Fe3OPt (Pm-3m, #221), magnetic configuration: parallel by PBEsol+SOC → net magnetic moment 1.56 μB/atom
CoGdPbSi2 (Aem2, #39), at p = 7.5 GPa by r²SCAN → net magnetic moment 1.39 μB/atom
HfMn2O9Pb3 (P-3m1, #164) by rSCAN → net magnetic moment 0.00 μB/atom
CoNi (Pmma, #51), at p = 10 GPa by HSE → net magnetic moment 1.34 μB/atom; vs experiment: Co0.5Ni0.5 (alloy, Fm-3m) at ambient pressure: saturation moment per atom 1.14 μB
Nb3Fe8Zn (P3m1) by HSE (remark: not the ground state) → net magnetic moment 1.52 μB/atom
BaH6V (R-3, #148) by r²SCAN → net magnetic moment 0.13 μB/atom
TaWMo2Co12 (P-6m2) by GGA-PBEsol → net magnetic moment 0.15 μB/atom
Cu5Ni7 (P3m1, #156) by BLYP → net magnetic moment 0.25 μB/atom
LaY2Co4Sn2 (C2/m) by r²SCAN → net magnetic moment 0.45 μB/atom
BrCs2F6Fe (I4/mmm, #139), ferromagnetic configuration by r²SCAN → net magnetic moment 0.50 μB/atom
Al2CePt2 (P4/nmm, #129) by r2SCAN+SOC → net magnetic moment 0.19 μB/atom
Co2FeRuY4 (Pm, #6), (010) biaxial strain, ε = -0.75% by GGA-PBEsol → net magnetic moment 0.25 μB/atom